Simulation summary

Sn<sub>2</sub>Te<sub>3</sub> (P-3m1) was studied in phonons alone in PBEsol, at 300 K, where its electron mean free path λ (300 K) equals 6.2 nm. Hf<sub>2</sub>NiGa<sub>3</sub> (R-3m) was studied in phonons alone in PBEsol, at 300 K, where its electron mean free path λ (300 K) equals 4.9 nm. SrHgAl (Imm2) was studied in the Boltzmann equation for a metal (on r²SCAN's electron-phonon coupling, with PBEsol's spin-orbit correction), where its electron mean free path λ (300 K) equals 8.0 nm, its electron-phonon resistivity ρ<sub>e</sub>-ph at room temperature equals 33.79 uOhm cm, its r2SCAN resistivity of a square wire of width 8 nm at room temperature, including any spin-orbit correction equals 54.4 uOhm cm, its τ<sub>Drude</sub> (300 K, r2SCAN, SOC-corrected where applicable) equals 12.5 fs, its resistivity anisotropy ρ<sub>max</sub>/ρ<sub>min</sub> (r2SCAN, with any spin-orbit correction) equals 1.28 and its lowest principal value of ρ<sub>e</sub>-ph at room temperature from r2SCAN with any correction for spin-orbit interaction equals 28.92 uOhm cm. Within phonons alone in r²SCAN, at 300 K, ZrGeSi (Cmcm) is found to have an electron mean free path λ (300 K) of 15.2 nm and an electron-phonon resistivity ρ<sub>e</sub>-ph at room temperature of 20.50 uOhm cm. Within phonons alone in r²SCAN, at 300 K, YAgIn2 (I4/mmm) is found to have an electron mean free path λ (300 K) of 11.4 nm. Within phonons alone in r²SCAN, at 300 K, SrRh<sub>4</sub>Si<sub>3</sub> (P4/mmm) is found to have an electron mean free path λ (300 K) of 11.2 nm. PtSi2 (Pnnm) was studied in the Boltzmann equation for a metal (on r²SCAN's electron-phonon coupling, with PBEsol's spin-orbit correction), where its electron mean free path λ (300 K) equals 7.7 nm, its electron-phonon resistivity ρ<sub>e</sub>-ph at room temperature equals 29.40 uOhm cm, its r2SCAN resistivity of a square wire of width 8 nm at room temperature, including any spin-orbit correction equals 29.1 uOhm cm, its τ<sub>Drude</sub> (300 K, r2SCAN, SOC-corrected where applicable) equals 11.6 fs, its resistivity anisotropy ρ<sub>max</sub>/ρ<sub>min</sub> (r2SCAN, with any spin-orbit correction) equals 2.90 and its lowest principal value of ρ<sub>e</sub>-ph at room temperature from r2SCAN with any correction for spin-orbit interaction equals 18.01 uOhm cm. Within phonons alone in PBEsol, at 300 K, TiV<sub>2</sub>C<sub>3</sub> (P-3m1) is found to have an electron mean free path λ (300 K) of 3.3 nm.